| Crystal | Space group | Method | Result |
|---|---|---|---|
| Sr$_2$Au$_4$ZnAl$_3$ | P-4m2 | DFT-PBEsol | C$_{33}$ 101.3 GPa; C$_{44}$ 22.26 GPa; ν$_{VRH}$ 0.407 |
| Sc$_2$Pd$_2$Pb | P4/mbm | DFT-PBEsol | C$_{33}$ 145.4 GPa; C$_{44}$ 38.63 GPa; maximum phonon frequency at Γ (simulation cell) 233.6 1/cm; ν$_{VRH}$ 0.341; polycrystalline longitudinal elastic wave velocity v$_l$ 4.191 km/s; transverse sound velocity v$_t$ of the polycrystalline aggregate 2.060 km/s |
| Al2PBi | I-42d | DFT-PBEsol | C$_{33}$ 89.47 GPa; C$_{44}$ 43.52 GPa; ν$_{VRH}$ 0.276; polycrystalline longitudinal elastic wave velocity v$_l$ 4.689 km/s; transverse sound velocity v$_t$ of the polycrystalline aggregate 2.606 km/s; Debye temperature (elastic) 294.0 K |
| SnGeSi$_4$ | I-4m2 | DFT-PBEsol | C$_{33}$ 128.7 GPa; C$_{44}$ 59.89 GPa; ν$_{VRH}$ 0.234; theoretical Vickers hardness (H$_v$, empirical model) 7.564 GPa; polycrystalline longitudinal elastic wave velocity v$_l$ 6.223 km/s; transverse sound velocity v$_t$ of the polycrystalline aggregate 3.667 km/s |
| BaRh$_2$Zn | R-3m | DFT-PBEsol | C$_{33}$ 114.0 GPa; C$_{44}$ 9.75 GPa; ν$_{VRH}$ 0.333 |
| Ta$_4$Ru | I4/m | DFT-PBEsol | C$_{33}$ 342.9 GPa; C$_{44}$ 88.95 GPa; ν$_{VRH}$ 0.342; polycrystalline longitudinal elastic wave velocity v$_l$ 4.595 km/s; transverse sound velocity v$_t$ of the polycrystalline aggregate 2.252 km/s; Debye temperature (elastic) 294.6 K |
| Zr$_3$Ti$_3$CoS$_2$ | P-62m | DFT-PBEsol | C$_{33}$ 248.2 GPa; C$_{44}$ 103.3 GPa; maximum phonon frequency at Γ (simulation cell) 305.3 1/cm; ν$_{VRH}$ 0.269; polycrystalline longitudinal elastic wave velocity v$_l$ 6.483 km/s; transverse sound velocity v$_t$ of the polycrystalline aggregate 3.643 km/s |
| MgSc2Au | P4/mmm | DFT-PBEsol | C$_{33}$ 122.8 GPa; C$_{44}$ 69.76 GPa; ν$_{VRH}$ 0.255 |
| PtPd$_4$Cu$_4$ | I4/mmm | DFT-PBEsol | C$_{33}$ 227.5 GPa; C$_{44}$ 91.73 GPa; ν$_{VRH}$ 0.362; polycrystalline longitudinal elastic wave velocity v$_l$ 4.760 km/s; transverse sound velocity v$_t$ of the polycrystalline aggregate 2.216 km/s; Debye temperature (elastic) 313.5 K |
| Hf4NiSn | P4/mcc | DFT-PBEsol | C$_{33}$ 182.9 GPa; C$_{44}$ 62.55 GPa; ν$_{VRH}$ 0.341; polycrystalline longitudinal elastic wave velocity v$_l$ 3.860 km/s; transverse sound velocity v$_t$ of the polycrystalline aggregate 1.898 km/s; Debye temperature (elastic) 235.1 K |
| TaPd5Zn4 | P4/mmm | DFT-PBEsol | C$_{33}$ 213.7 GPa; C$_{44}$ 100.4 GPa; ν$_{VRH}$ 0.322; polycrystalline longitudinal elastic wave velocity v$_l$ 4.885 km/s; transverse sound velocity v$_t$ of the polycrystalline aggregate 2.504 km/s; Debye temperature (elastic) 345.5 K |
| Ag$_2$CuSbSe$_4$ | I-42m | DFT-PBEsol | C$_{33}$ 75.44 GPa; C$_{44}$ 21.05 GPa; ν$_{VRH}$ 0.392; polycrystalline longitudinal elastic wave velocity v$_l$ 3.619 km/s; transverse sound velocity v$_t$ of the polycrystalline aggregate 1.525 km/s; Debye temperature (elastic) 175.6 K |
| Y$_3$IrPd$_2$Al$_3$ | P-62m | DFT-PBEsol | C$_{33}$ 143.7 GPa; C$_{44}$ 46.79 GPa; ν$_{VRH}$ 0.366; polycrystalline longitudinal elastic wave velocity v$_l$ 4.574 km/s; transverse sound velocity v$_t$ of the polycrystalline aggregate 2.100 km/s; Debye temperature (elastic) 263.0 K |
| LaRhSn$_3$ | I4mm | DFT-PBEsol | C$_{33}$ 132.2 GPa; C$_{44}$ 19.70 GPa; ν$_{VRH}$ 0.348; polycrystalline longitudinal elastic wave velocity v$_l$ 3.904 km/s; transverse sound velocity v$_t$ of the polycrystalline aggregate 1.883 km/s; Debye temperature (elastic) 217.1 K |
| Hf$_2$SiAsTe$_2$ | P-4m2 | DFT (LDA) | C$_{33}$ 46.18 GPa; C$_{44}$ 26.67 GPa; ν$_{VRH}$ 0.209 |
| Bi$_2$Sb$_4$O$_8$BrCl | I4/mmm | DFT-PBEsol | C$_{33}$ 91.21 GPa; C$_{44}$ 25.71 GPa; ν$_{VRH}$ 0.282; polycrystalline longitudinal elastic wave velocity v$_l$ 4.208 km/s; transverse sound velocity v$_t$ of the polycrystalline aggregate 2.318 km/s; Debye temperature (elastic) 303.4 K |